{"compound": "CH₃OH* → CH₂OH* + H* on Rh(211) already carrying 5.6 × 10¹⁴ Cl adatoms/cm²", "system": "lateral cell area: 1.07 nm²", "method": "RPBE//rev-vdW-DF2", "remark": "the barrier may be too high, as the path starts above the reactants' lowest state", "forward activation barrier from the adsorbed reactant [eV]": 0.92, "reverse barrier height, Eb,rev, from products at infinite separation on the surface [eV]": 0.50, "difference in gas-referenced transition-state energy between the covered and clean surfaces (covered − clean) [eV]": 0.47}
{"compound": "reaction Ir(hfac)(CO)2* → Ir(CO)2* + hfac* on Ir(111) precovered with 6.2 CH3 per nm²", "system": "1.61 nm² cell, hfac: hexafluoroacetylacetonate", "method": "harmonic transition-state theory on rev-vdW-DF2", "remark": "this method missed its lab check on clean surfaces' barriers; the barrier may be too high, as the path starts above the reactants' lowest state; may be too fast, as any rise to the separated fragments isn't counted", "log₁₀ of the forward rate constant kf (s⁻¹) at 200 °C": -9.0, "log₁₀ of the forward rate constant kf (s⁻¹) at 300 °C": -5.2, "log₁₀ of the forward rate constant kf (s⁻¹) at 400 °C": -2.5, "log10 γ (reaction probability per gas-phase collision with the surface, no blocking by the layer, 300 °C)": -9.5}